Computed values

Q: What does r²SCAN give for an As atom occupying a S lattice site in a sheet of ZrS₂ (1 in every 24 substituted)?
A: The a is 3.687 Å, the distance between the outermost atomic planes is 3.113 Å, the average bond length at the dopant site (3 nearest neighbors) is 2.703 Å and the per-atom area change ΔA/A_0 is -0.300 %.